Task: estimate the r2SCAN result for monoclinic BaGe2HfO7 in P2_1/c, monoclinic.
Answer: ρ_calc 5.67 g/cm³, energy relative to competing phases 17 meV/atom and crystal binding energy relative to isolated atoms 5.94 eV/atom

Q: What does r2SCAN+rVV10 give for rhombohedral P3Pb in R-3m, rhombohedral?
A: The B0 is 42 GPa.

Q: What does r2SCAN give for Ag3ThO4 in Pm-3n?
A: The atomic volume is 14.3 Å3/atom.

Q: What does r2SCAN give for the (10-11) surface of LaRuInH2 in P63/mmc?
A: The E_vac − EF is 3.30 eV.

Task: estimate the LDA result for trigonal Be3Cu28Ge5 in P31m, trigonal.
Answer: net magnetic moment μ 0.00 μB per atom

Task: estimate the r2SCAN result for tetragonal O27Si8W4 in P4, tetragonal.
Answer: shear modulus G 29 GPa and Young's modulus 75 GPa

Q: What does r2SCAN give for tetragonal Hf3O16Si4Zr in P-4m2, tetragonal?
A: The atomic volume is 10.8 Å3/atom.

Q: What does r2SCAN give for tetragonal BeO6V2 in I4_1/acd, tetragonal?
A: The ρ_calc is 2.34 g/cm³ and the crystal binding energy relative to isolated atoms is 5.93 eV/atom.

Q: What does PBEsol give for hexagonal ordered Ta0.5Nb0.5C in P6_3/mmc, hexagonal?
A: The E_form is -0.67 eV/atom.

Q: What does r2SCAN give for the (211) surface plane of cubic OTiZr3 in Pm-3m, cubic?
A: The E_vac − EF is 3.59 eV.

Q: What does r2SCAN give for orthorhombic AcAgO3 in Pnma, orthorhombic?
A: The net magnetic moment μ is 0.00 μB per atom.

Q: What does r2SCAN give for the (110) surface plane of monoclinic BBe2N4P in Pc, monoclinic?
A: The γ_surf is 1.65 J/m².